At the HSE06 level, the (100) facet of LuVO<sub>3</sub> perovskite (11.1-Å-thick slab) shows a mean distance to the closest neighbouring atom of 1.996 Å, a film thickness (nucleus to nucleus) of 10.10 Å and a shortest nearest-neighbor distance of 1.868 Å.